First-principles data

Q: What does PET-OMat-S (machine-learned potential) give for magnesium telluride (R3m) (-1% (0001) biaxial strain)?
A: The energy relative to the unstrained cell is 1.287 meV/atom and the mean in-plane stress, positive in tension is -0.607 GPa.